Simulation summary

- TiPd3Au2 (#65): EAM (force field) G_VRH 34.10 GPa, isotropic Young's modulus in the Voigt–Reuss–Hill (VRH) scheme 95.34 GPa, Hill-averaged Poisson ratio 0.398, isotropic aggregate VP 3.929 km/s, S-wave velocity of the polycrystalline material 1.617 km/s, Debye temperature derived from elastic moduli 215.6 K